Computed values

According to scalar-relativistic MP2, the isolated neutral Fe–Sn diatomic system (lowest electronic state found, relative to the separate atoms) (remark: not checked against measurements; less sure, as one determinant describes the pair poorly) has an E_int at R = 0.9 Å of 243.8 eV, an E_int at R = 1.2 Å of 65.64 eV, an E_int at R = 1.3 Å of 39.87 eV, an E_int at R = 1.5 Å of 17.23 eV and an E_int at R = 1.8 Å of 3.862 eV.
According to RPBE//rev-vdW-DF2, Zn(Me-amd)(C2H5) adsorbed on Ir(111) (Me-amd: N,N'-dimethylacetamidinate) (remark: the same calculation in rev-vdW-DF2 missed its lab check) has an E_ad (negative = bound) of -0.57 eV and a formation energy w.r.t. Zn(s) + CH4(g) + NH3(g) + H2(g) of 6.87 eV.
At the LAK + Boltzmann transport with a constant mean free path level, LuSn2 (space group Cmcm) (r2SCAN structure, axes c < a < b) (remark: the same calculation in r2SCAN missed its lab check; the mean Hall coefficient's sign depends on the scattering that is assumed) shows an ordinary low-field Hall coefficient R_H for B ∥ a at 295 K (negative for electrons) of 0.681 ×10⁻¹⁰ m³/C, an initial slope dρ_H/dB of the ordinary Hall resistivity for B ∥ b at 295 K (negative if electron-like) of -0.108 ×10⁻¹⁰ m³/C, a R_H (ordinary, B → 0, B ∥ c, T = 295 K, negative if electron-like) of 0.223 ×10⁻¹⁰ m³/C and an ordinary Hall coefficient R_0 in the weak-field limit at 295 K, averaged over directions (negative for electron-like carriers) of 0.265 ×10⁻¹⁰ m³/C.
At the r2SCAN+rVV10 level, the reaction Hf(CH3)3* + Cl* → Hf vacancy + HfCl(CH3)3(g) at a top Hf atom (originally bonded to 4 O and 3 Cl) on Cl-terminated m-HfO2(-111) (9.2 Cl nm⁻²) (1.31 nm² cell) (remark: not checked against measurements; includes the strain of a crowded layer; may include a rearrangement of the surface) shows an energy required for desorption of the etch product of 1.60 eV.
At the r2SCAN+rVV10 on rescaled r2SCAN geometries level, Cl trapped at a vacancy of Ir in IrAl (space group Pm-3m) (Cl next to 8 Al and 1 Ir) (remark: not checked against measurements; the real crystal is probably full of vacancies, unlike this ideal one; the small cell strains the interstitial, raising its energy) shows an interstitial Cl–vacancy binding energy without zero-point correction (positive = attractive) of 4.75 eV and an energy released when the vacancy captures an interstitial Cl atom (positive if exothermic, with r²SCAN zero-point correction) of 4.79 eV.
At the r2SCAN level, Zn-Ti co-doped wurtzite GaN with 8.33% Zn and 8.33% Ti on the cation sites ((0001) film at +2% biaxial strain, one quasi-random Ga40Zn4Ti4N48 cell) (remark: the same calculation in r2SCAN+rVV10 missed its lab check) shows an ion-clamped dielectric constant perpendicular to c of 5.90 and an electronic dielectric constant along [0001] of 6.10.
At the r2SCAN on HSE06 geometries level, interstitial Ni in 4H-SiC (space group P63mc) (4H polytype, charge +1, spin 1/2, about Cs symmetry, nucleus: Ni with 4 C at 1.90 to 2.07 Å and 6 Si at 2.22 to 2.37 Å, part of the defect and with the most spin) (remark: transition-metal guests' couplings missed their lab check; the orbital term is left out, and may be large) shows an axial nickel-61 hyperfine coupling constant b (convention A∥ = a + 2b) of 40.9 MHz.
According to harmonic transition-state theory on r2SCAN+rVV10//rev-vdW-DF2, SiF3I(ads) → SiF3(ads) + I(ads) on Si-terminated RhSi(011) (MnP type, axes b < a < c) (remark: the same calculation in rev-vdW-DF2 missed its lab check on barriers) has a log10 k_fwd (s⁻¹) at 200 °C of 7.5, a log10 k_fwd (s⁻¹) at 300 °C of 8.4, a log10 k_fwd (s⁻¹) at 400 °C of 9.0, a log10 of the backward rate constant in site⁻¹ s⁻¹ at 300 °C and unit coverages of -4.2 and a base-10 logarithm of the reactive sticking coefficient at 300 °C of -3.7.